{"formula": "wurtzite GaN", "sg": "P63mc", "case": "Mn on Ga's site next to Zn on Ga's site, charge 0, spin 3/2, about Cs symmetry, nucleus: Ga with 4 N at 1.93 to 2.00 Å, 3.18 Å from the atom with the most spin", "xc": "PBEsol on HSE06 geometries", "C_Q(⁶⁹Ga) [MHz]": 16.5, "site spin magnetisation (Voronoi-cell integration) [electrons]": 0.006}
{"formula": "β-Ga2O3", "sg": "C2/m", "case": "Be on Ga's site next to Ge on Ga's site, charge +1, spin 1/2, on the Ga site with 4 O at a mean 1.84 Å and the Ga site with 4 O at a mean 1.84 Å, about C1 symmetry, nucleus: Ga with 4 O at 1.84 to 1.87 Å, 3.35 Å from the atom with the most spin", "xc": "DFT-HSE06", "C_Q(⁶⁹Ga) [MHz]": 22.0, "electric field gradient asymmetry parameter": 0.20, "site spin magnetisation (Voronoi-cell integration) [electrons]": 0.000}